At the LDA level, Ca2HgO3 (P-3m1) (remark: doubtful) shows a hole mass (harmonic mean over directions) of 0.764 m_e.
According to PBEsol, Br6GaK (P1) (-3% [001] uniaxial strain, lateral dimensions fixed) has a hole mass (harmonic mean over directions) of 2.147 m_e.
At the TM level, OPbTeZn (P63mc) (remark: doubtful: the cell isn't fully relaxed) shows a hole mass (harmonic mean over directions) of 0.339 m_e.
At the rev-vdW-DF2 level, a sheet of ordered GeSe0.5Te0.5 shows a hole mass (harmonic mean over directions) of 0.118 m_e.
At the r2SCAN+D3(BJ) level, N (P-1) (-1.5% [010] uniaxial strain) (remark: doubtful) shows a hole mass (harmonic mean over directions) of 5.241 m_e.
According to PBEsol, AlNO2Zn2 (Cmc21) has a hole mass (harmonic mean over directions) of 0.976 m_e, a shear modulus (Hill average) of 61.30 GPa, a Young's modulus (Hill average) of 162.9 GPa, a Poisson's ratio (Hill average) of 0.329 and a longitudinal speed of sound in a polycrystal of 6.944 km/s.
At the HSE06 level, BeCd2SeTe2 (Imm2) (at the lattice parameters of BeZn2SeTe2) (remark: doubtful) shows a hole mass (harmonic mean over directions) of 0.295 m_e.
At the WC level, Ge3O8Pb (C2/m) shows a hole mass (harmonic mean over directions) of 1.458 m_e.